First-principles data

Within ωB97M-V//r²SCAN+rVV10, tricarbonyl(trimethylenemethane)ruthenium adsorbed on a full inhibitor layer of (3-aminopropyl)triethoxysilane (bound by APTES + H* → SiC7H18NO2* + C2H6O; 1.4 per nm²), less one molecule per cell, on amorphous SiO2 film surface with an areal OH density of 4.1/nm² (in-plane cell area 1.45 nm²) (remark: not checked against measurements; one patch of a glass that a learned potential made; the slab has a lower form) is found to have an adsorption energy for molecular (undissociated) adsorption, negative if favorable of -0.80 eV.